Simulation summary

At the DFT (PBEsol) level, Zn substituting for Pt (4-fold site) in Al4Pt3IrSr2 (C222) (1 out of 9) shows an energy of substitution of 2.1 eV.

According to SCAN+rVV10, N substituting for O in AlZn2AgO4 (I-42m) (1 out of 20) (remark: doubtful: it includes the strain energy of another functional's geometry) has an energy of substitution of 4.2 eV.

According to r2SCAN+rVV10, Ca substituting for Na in AlNaFr2Cl6 (Fm-3m) (1 out of 4) has an energy of substitution of 0.7 eV.

At the vdW-DF-C09 level, In substituting for Sr (site 2 of 2) in alpha-SrSiO3 (1 out of 6) (remark: doubtful: it includes the strain energy of another functional's geometry) shows an energy of substitution of 6.2 eV.

At the vdW-DF2 level, Br substituting for Se in tetradymite-type Bi2Se2Te (1 out of 14) (remark: doubtful: it includes the strain energy of another functional's geometry) shows an energy of substitution of -0.6 eV.

At the DFT (PBEsol) level, Ge substituting for Pt in AlCuPt2 (P4/mmm) (1 out of 16) shows an energy of substitution of 1.8 eV.

At the SevenNet-l3i5 (machine-learned potential) level, Cr substituting for Si in fluorite-type CoSi2 (1 out of 16) shows an energy of substitution of 1.4 eV.

At the DFT (PBEsol) level, Ni substituting for Ge (site 1 of 2) in Pd2Ge (P31m) (1 in 9) shows an energy of substitution of 2.6 eV.